First-principles data

We ran r²SCAN on AsBe2H2Na (P21/m) and found that its valence-band separation Ev1 − Ev2 is 0.00 eV.
We ran r²SCAN on B3PdW3 (Cmcm) and found that its bare plasma frequency ωpl is 4.20 eV, its rms electron group velocity at EF is 5.15 ×10⁵ m/s, its ρλ is 15.4 ×10⁻¹⁶ Ω m², its ωp,min is 4.12 eV, its ħω_p (max) is 4.26 eV and its resistivity–mean free path product along the best axis is 14.2 ×10⁻¹⁶ Ω m².
When Cl8NaSn2Y (P2/m) is calculated with r2SCAN+rVV10 shifted to the HSE06 gap, the n(589 nm) at 36° from the a axis is 1.99, the RI at 589 nm (along b) is 2.00 and the n(589 nm) at 37° from c is 2.01.
We ran r²SCAN on Gd2ReC2 (Pnma) and found that its avg. Bader charge (Gd) is 1.57 e, its avg. Bader charge (Re) is 0.13 e and its avg. Bader charge (C) is -1.64 e.
We ran r²SCAN on YAu2Zn (R-3m) and found that its L* value is 86, its color coordinate a* is -2, its color parameter b* is 21 and its C* is 21.
We ran r²SCAN on TiIr3Al2 (P4/mmm) and found that its average imaginary part of the interband relative permittivity (800–2500 nm) is 14.
We ran r2SCAN+rVV10 on C13H11ClN2O2 (P-1) and found that its avg. Bader charge (C) is 0.09 e, its avg. Bader charge (H) is 0.15 e, its avg. Bader charge (O) is -0.50 e, its avg. Bader charge (N) is -0.51 e and its avg. Bader charge (Cl) is -0.78 e.
We ran r²SCAN on scandium oxysulphide (Sc2O2S) (P-3m1) and found that its EFG Vzz (Sc) is 0.71 ×10²¹ V/m², its scandium electric field gradient (EFG) asymmetry parameter is 0.00, its Sc quadrupolar coupling magnitude is 3.75 MHz, its highest ν_NQR(Sc) is 0.804 MHz, its EFG Vzz (O) is -1.90 ×10²¹ V/m² and its oxygen electric field gradient (EFG) asymmetry parameter is 0.00.
When CdGaSm (P-62m) is calculated with r²SCAN, the bulk resistivity times mean free path along the axis where the product is largest is 160 ×10⁻¹⁶ Ω m².
When molybdenite (moly disulfide) (P63/mmc) is calculated with r2SCAN+rVV10, the valence-band separation Ev1 − Ev2 is 0.53 eV.
When Ag4MgPd4 (I4/mmm) is calculated with r²SCAN, the ε2^inter(3 eV) is 9.5 and the ε2^inter(5 eV) is 4.1.
We ran r²SCAN on CaPd9Sb2 (P4/mmm) and found that its avg. Bader charge (Ca) is 1.33 e, its avg. Bader charge (Pd) is -0.30 e and its avg. Bader charge (Sb) is 0.68 e.